Computed values

Q: What does RPBE on r²SCAN geometries give for Sn at the O position in IrO2 (P4_2/mnm) (remark: not checked against measurements)?
A: The solution energy of Sn relative to bulk Sn and O2 is 5.73 eV.

Task: estimate the DFT (r2SCAN) result for an interstitial Ta atom in OSG (SiCOH) with two methyl groups per three Si atoms (charge +1, Fermi level at mid-gap, mean over cells' lowest sites) (remark: not checked against measurements; the glass is a bond-switching model).
Answer: E_sol (ref. bulk Ta) 3.73 eV and solution energy relative to an isolated Ta atom -4.19 eV

Task: estimate the DFT (r2SCAN) result for Si interstitial in a-Ta2N (relaxed from the largest voids, mean over sites) (remark: not checked against measurements; a learned potential made the glass; the glass settled further at some sites; an estimate, as the glass settled further at some sites).
Answer: E_sol (ref. bulk Si) -0.27 eV

Task: estimate the PBEsol on r²SCAN geometries result for a substitutional Sc impurity in Hf (P6_3/mmc) (remark: not checked against measurements).
Answer: dissolution energy of Sc, referenced to bulk Sc -0.10 eV

Q: What does DFT (r2SCAN) give for Sn at the Ti position in TiSi (Pnma) (remark: not checked against measurements)?
A: The Sn impurity formation energy, referenced to bulk Sn and bulk Ti is 4.91 eV.

Task: estimate the r²SCAN+rVV10 on r²SCAN geometries result for Rh interstitial in a-Si4O5N2 (charge +1, Fermi level at mid-gap, mean over cells' lowest sites) (remark: not checked against measurements; a learned potential made the glass).
Answer: E_sol (ref. bulk Rh) 2.80 eV and solution energy relative to an isolated Rh atom -2.98 eV

Task: estimate the r²SCAN+rVV10 on rescaled r²SCAN geometries result for O at an interstitial site in TaSi2 (P6_222) (most stable site, O taken from O2 gas) (remark: not checked against measurements).
Answer: energy of solution ΔE_sol (ZPE not included) -0.18 eV and ΔE_sol (with r2SCAN ZPE correction) -0.14 eV

Task: estimate the RPBE on r²SCAN geometries result for Sb on Ti's site in TiSi2 (Fddd) (remark: not checked against measurements).
Answer: Sb impurity formation energy, referenced to bulk Sb and bulk Ti 5.15 eV

Task: estimate the DFT (r2SCAN) result for C at a vacancy trap on the P sublattice of MoP (P-6m2) (C next to 6 Mo, including the vacancy's formation, C taken from CH4 with release of H2, removed P referred to the pure element) (remark: not checked against measurements).
Answer: energy of solution ΔE_sol (ZPE not included) 3.68 eV and E_sol (with ZPE) 3.09 eV

Q: What does RPBE on r²SCAN geometries give for Y on Al's site in RhAl (Pm-3m) (rich limits set by the pure elements or spontaneous vacancies, ignoring other compounds) (remark: not checked against measurements)?
A: The solution energy of Y under Rh-rich conditions, relative to bulk Y is -0.42 eV and the solution energy of Y under Al-rich conditions, relative to bulk Y is 1.17 eV.

Task: estimate the DFT (r2SCAN) result for Rh interstitial in a-As2Se3 (charge +3, Fermi level at mid-gap, mean over cells' lowest sites) (remark: not checked against measurements; a learned potential made the glass; the guest binds to a flaw of the glass in some cells).
Answer: E_sol (ref. bulk Rh) 1.02 eV and solution energy relative to an isolated Rh atom -4.39 eV

Task: estimate the DFT (r2SCAN) result for Au at the Al position in Al3Ni2 (P-3m1) (the lowest of the inequivalent sites) (remark: not checked against measurements).
Answer: Au impurity formation energy, referenced to bulk Au and bulk Al 1.19 eV